DFT results

Compound; Space group; Case; Method; Remark; Equilibrium activation energy of diffusion as an interstitial, from its most stable site (Zr-rich) [eV]; Equilibrium activation energy of diffusion as an interstitial, from its most stable site (N-rich) [eV]
ZrN; Fm-3m; dissolved In, rich limits set by the pure elements or spontaneous vacancies, ignoring other compounds; r²SCAN; not checked against measurements; 10.29; 12.50